First-principles data

r2SCAN meta-GGA gives an O atom (bonded to 2 In and 1 Ga; 2.74 Å from the defect) at an O vacancy (charge +2; the missing O was bonded to 2 Ga and 1 Zn; nearest metals Zn at 1.6 Å, Ga at 2.3 Å, Ga at 2.3 Å, Ga at 2.6 Å and Ga at 3.2 Å) in amorphous InGaZnO4 (remark: not checked against measurements; a learned potential made the glass; without the cell's charged background, about 0.2 eV higher per unit of positive charge; with the core hole its sign may differ) a ΔEB(O 1s, initial state) with respect to the pristine-film O average of 0.19 eV and an initial-state O 1s core-level shift (CLS) from the same atom's binding energy in the pristine structure of 0.19 eV. r2SCAN meta-GGA gives an O atom (bonded to 1 In and 2 Ga; 3.31 Å from the defect) at an O vacancy (charge +2; the missing O was bonded to 2 In and 2 Ga; nearest metals Ga at 2.2 Å, In at 2.6 Å, In at 2.7 Å, Ga at 2.7 Å and Ga at 3.4 Å) in non-crystalline In-Ga oxide of metal composition In:Ga = 2:1 (remark: not checked against measurements; a learned potential made the glass; without the cell's charged background, about 0.2 eV higher per unit of positive charge; with the core hole its sign may differ) a ΔEB(O 1s, initial state) with respect to the pristine-film O average of -0.54 eV and an initial-state O 1s core-level shift (CLS) from the same atom's binding energy in the pristine structure of 0.04 eV. r2SCAN meta-GGA predicts that an O atom (bonded to 3 Ga; 3.57 Å from the defect) at an O vacancy holding two H (charge +2; as one H on metal and a hydroxyl; the missing O was bonded to 1 In and 2 Ga; nearest metals Ga at 1.6 Å, Ga at 2.0 Å, In at 2.6 Å, Ga at 3.2 Å and Ga at 3.3 Å) in In-Ga-Zn oxide (amorphous, 1:4:1 metal atomic ratio) (remark: not checked against measurements; a learned potential made the glass; without the cell's charged background, about 0.2 eV higher per unit of positive charge; with the core hole its sign may differ) has a ΔEB(O 1s, initial state) with respect to the pristine-film O average of -0.79 eV and an initial-state O 1s core-level shift (CLS) from the same atom's binding energy in the pristine structure of 0.07 eV. r2SCAN meta-GGA predicts that an O atom (neighbours Ga at 1.84 Å (which has 4 O), Ga at 1.87 Å (4 O), Zn at 2.01 Å (5 O)) in In-Ga-Zn oxide (amorphous, 1:3:6 metal atomic ratio) (quenched, defect-free, sample ID 1) (remark: not checked against measurements; a learned potential made the glass) has a ΔEB(O 1s, initial state) with respect to the pristine-film O average of 0.07 eV. r2SCAN meta-GGA gives an O atom (bonded to 3 In and 1 Zn; 2.83 Å from the defect) at an O vacancy holding one H (charge +1; as H on metal; the missing O was bonded to 2 In, 1 Ga and 1 Zn; nearest metals In at 2.0 Å, In at 2.2 Å, Zn at 2.5 Å, Ga at 2.8 Å and Zn at 3.6 Å) in In-Ga-Zn oxide (amorphous, 5:1:3 metal atomic ratio) (remark: not checked against measurements; a learned potential made the glass; the structure isn't a minimum in HSE06; without the cell's charged background, about 0.2 eV higher per unit of positive charge; with the core hole its sign may differ) a ΔEB(O 1s, initial state) with respect to the pristine-film O average of 0.10 eV and an initial-state O 1s core-level shift (CLS) from the same atom's binding energy in the pristine structure of 0.11 eV. r2SCAN meta-GGA gives an O atom (bonded to 2 In and 1 Ga; to 4 In without the defect; 2.30 Å from the defect) at an O vacancy holding one H (charge -1; as H on metal; the missing O was bonded to 4 In; nearest metals Ga at 1.6 Å, In at 2.2 Å, In at 2.3 Å, In at 2.6 Å and In at 3.7 Å) in amorphous In-Ga oxide (In:Ga = 3:1) (remark: not checked against measurements; a learned potential made the glass; it may ionize in a larger cell; metals trap two of the electrons, and in HSE06 such forms are almost never as stable as charge +1; without the cell's charged background, about 0.2 eV higher per unit of positive charge; with the core hole its sign may differ) a ΔEB(O 1s, initial state) with respect to the pristine-film O average of -0.29 eV and an initial-state O 1s core-level shift (CLS) from the same atom's binding energy in the pristine structure of -0.14 eV. r2SCAN meta-GGA predicts that an O atom (bonded to 1 In, 2 Ga and 1 Zn; 2.76 Å from the defect) at interstitial H (charge -1; as H on metal; nearest metals Zn at 1.8 Å, In at 1.9 Å, Zn at 2.5 Å, In at 2.7 Å and Ga at 3.3 Å) in In-Ga-Zn oxide (amorphous, 3:1:2 metal atomic ratio) (remark: not checked against measurements; a learned potential made the glass; usually not the lowest form at this charge; includes a lasting rearrangement of the glass; without the cell's charged background, about 0.2 eV higher per unit of positive charge; with the core hole its sign may differ) has a ΔEB(O 1s, initial state) with respect to the pristine-film O average of 0.35 eV and an initial-state O 1s core-level shift (CLS) from the same atom's binding energy in the pristine structure of 0.02 eV. r2SCAN meta-GGA gives an O atom (bonded to 2 In and 1 Ga; 3.48 Å from the defect) at interstitial H (charge +1; as a hydroxyl; nearest metals Zn at 2.6 Å, In at 2.6 Å, In at 2.6 Å, Zn at 3.0 Å and Ga at 3.0 Å) in amorphous In-Ga-Zn oxide (In:Ga:Zn = 2:1:1) (remark: not checked against measurements; a learned potential made the glass; without the cell's charged background, about 0.2 eV higher per unit of positive charge; with the core hole its sign may differ) a ΔEB(O 1s, initial state) with respect to the pristine-film O average of 0.00 eV and an initial-state O 1s core-level shift (CLS) from the same atom's binding energy in the pristine structure of 0.03 eV. r2SCAN meta-GGA gives an O atom (bonded to 1 In and 3 Ga; 3.75 Å from the defect) at an O vacancy (charge +2; the missing O was bonded to 1 In and 2 Ga; nearest metals Ga at 2.1 Å, In at 2.1 Å, Ga at 2.2 Å, Ga at 2.6 Å and Ga at 3.4 Å) in non-crystalline In-Ga oxide of metal composition In:Ga = 1:2 (remark: not checked against measurements; a learned potential made the glass; includes a lasting rearrangement of the glass; without the cell's charged background, about 0.2 eV higher per unit of positive charge; with the core hole its sign may differ) a ΔEB(O 1s, initial state) with respect to the pristine-film O average of 0.29 eV and an initial-state O 1s core-level shift (CLS) from the same atom's binding energy in the pristine structure of 0.37 eV. r2SCAN meta-GGA predicts that an O atom (neighbours Ga at 1.83 Å (which has 4 O), Ga at 1.93 Å (4 O), In at 2.20 Å (5 O); 3.68 Å from the defect) at interstitial H (charge -1; as H on metal; nearest metals Ga at 1.8 Å, In at 1.8 Å, Zn at 2.5 Å, In at 2.8 Å and Ga at 2.8 Å) in amorphous In-Ga-Zn oxide (In:Ga:Zn = 4:2:3) (remark: not checked against measurements; a learned potential made the glass; usually not the lowest form at this charge; without the cell's charged background, about 0.2 eV higher per unit of positive charge; with the core hole its sign may differ) has a ΔEB(O 1s, initial state) with respect to the pristine-film O average of 0.18 eV and an initial-state O 1s core-level shift (CLS) from the same atom's binding energy in the pristine structure of -0.45 eV. r2SCAN meta-GGA predicts that an O atom (bonded to 1 Ga and 3 Zn; 2.88 Å from the defect) at an O vacancy holding one H (charge +1; as H on metal; the missing O was bonded to 2 Ga and 1 Zn; nearest metals Ga at 1.8 Å, Zn at 1.9 Å, Zn at 2.5 Å, Ga at 3.2 Å and Zn at 3.6 Å) in non-crystalline Ga-Zn oxide of metal composition Ga:Zn = 1:2 (remark: not checked against measurements; a learned potential made the glass; includes a lasting rearrangement of the glass; without the cell's charged background, about 0.2 eV higher per unit of positive charge; with the core hole its sign may differ) has a ΔEB(O 1s, initial state) with respect to the pristine-film O average of 0.02 eV and an initial-state O 1s core-level shift (CLS) from the same atom's binding energy in the pristine structure of 0.10 eV. r2SCAN meta-GGA gives an O atom (bonded to 1 In and 2 Ga; to 2 In and 2 Ga without the defect; 1.44 Å from the defect) at interstitial H (charge +1; as a hydroxyl; nearest metals Ga at 2.5 Å, Ga at 2.5 Å, In at 2.6 Å, Ga at 2.7 Å and In at 3.1 Å) in amorphous In-Ga-Zn oxide (In:Ga:Zn = 2:2:1) (remark: not checked against measurements; a learned potential made the glass; without the cell's charged background, about 0.2 eV higher per unit of positive charge; with the core hole its sign may differ) a ΔEB(O 1s, initial state) with respect to the pristine-film O average of -0.24 eV and an initial-state O 1s core-level shift (CLS) from the same atom's binding energy in the pristine structure of 0.14 eV.